Simulation summary

At the HSE06 level, Hf on Si's site next to a vacancy of N in beta-Si3N4 (P63/m) (on the N site with 3 Si neighbours at a mean 1.74 Å, net spin 0 μB at charge -1 and 1 μB at charge -2, in a metastable form at charge -1) (remark: such values missed their lab check) shows an emission FWHM at 0 K for hole capture in charge state -2 of 0.50 eV.
According to HSE06, Mg_Hf–H_i in m-hafnium oxide (M_tot = 1 μ_B at q = -2, M_tot = 0 μ_B at q = -3, metastable state at q = -2) (remark: one charge is never the lowest (negative U); the pair isn't bound at some charges; one vibration describes it poorly; the host also self-traps holes; such values missed their lab check) has an emission FWHM at 0 K for hole capture in charge state -3 of 0.49 eV.
At the r2SCAN level, C_N–Va_Al in wurtzite aluminum nitride (P6_3mc, hexagonal) (net magnetization 0 μB (q = +2), 1 μB (q = +1)) (remark: it has rearranged away from the named sites; the same atoms are lower as another defect; one charge is never the lowest (negative U); an unsure charge correction; such values missed their lab check) shows an emission linewidth at 0 K for electron capture by the +2 charge state of 0.59 eV and an emission FWHM at 0 K for hole capture in charge state +1 of 0.57 eV.
At the HSE06 level, Mg_Si–Va_O in α-quartz silica (P3_221, trigonal) (net magnetization 1 μB (q = +1), 0 μB (q = 0)) (remark: such values missed their lab check) shows an emission linewidth at 0 K for electron capture by the +1 charge state of 0.70 eV.
At the r2SCAN level, the point defect Cu_Si in 3C-silicon carbide (F-43m, cubic) (net magnetization 2 μB (q = +1), 3 μB (q = 0)) (remark: the spin is unsure; such values missed their lab check) shows an emission linewidth at 0 K for electron capture by the +1 charge state of 0.27 eV.
At the DD-r2SCAN level, C on O's site next to interstitial H in HfZrO4 (Pc) (on the O site with 2 Hf + 2 Zr neighbours at a mean 2.19 Å, net spin 1 μB at charge -2 and 0 μB at charge -3, in a metastable form at charge -2) (remark: one charge is never the lowest (negative U); the host also self-traps holes; such values missed their lab check) shows an emission FWHM at 0 K for hole capture in charge state -3 of 0.50 eV.
According to r2SCAN, the point defect Cu_Si in zincblende SiGe (chemically ordered alloy, total spin moment of 0 μ_B in the -1 charge state and 1 μ_B in the -2 charge state) (remark: the spin is unsure; such values missed their lab check) has an emission linewidth at 0 K for electron capture by the -1 charge state of 0.07 eV and an emission FWHM at 0 K for hole capture in charge state -2 of 0.06 eV.
At the DD-r2SCAN level, C_O–Va_O in beta-gallium oxide (C2/m, monoclinic) (at O sites with 4 Ga neighbors (average 2.01 Å) and 3 Ga neighbors (average 1.87 Å), spin moment 0 μB in the +2 charge state and 1 μB in the +1 charge state, with the +1 charge state in a metastable structure) (remark: one charge is never the lowest (negative U); one vibration describes it poorly; the host also self-traps holes; such values missed their lab check) shows an emission FWHM at 0 K for hole capture in charge state +1 of 0.47 eV.
At the r2SCAN level, Zn on C's site in C (Fd-3m) (net spin 1 μB at charge -1 and 0 μB at charge -2) (remark: such values missed their lab check) shows an emission linewidth at 0 K for electron capture by the -1 charge state of 0.22 eV.
According to HISS, Zn_In–Va_In in c-indium oxide (In sites with 6 O ligands, mean bond length 2.18 Å, and 6 O ligands, mean bond length 2.19 Å, net spin moment 4 μB when the charge is +2 and 3 μB when it is +1) (remark: the same atoms are lower as another defect; the spin is unsure; such values missed their lab check) has an emission linewidth at 0 K for electron capture by the +2 charge state of 0.50 eV.